{"formula": "rhombohedral Hf1 N8 Zr5", "sg": "R-3m, no. 166", "xc": "PBEsol", "electron effective mass m* [m_0]": 0.24}
{"formula": "monoclinic Ge3 Se4 Sn1", "sg": "P2₁/m, no. 11", "case": "2D sheet, 2 layers", "xc": "r²SCAN+rVV10", "electron effective mass m* [m_0]": 0.21}
{"formula": "CdInAlO4", "sg": "R3m", "xc": "PBEsol", "electron effective mass m* [m_0]": 0.22}
{"formula": "2H-WSSe", "sg": "P63mc", "xc": "rev-vdW-DF2", "electron effective mass m* [m_0]": 0.50}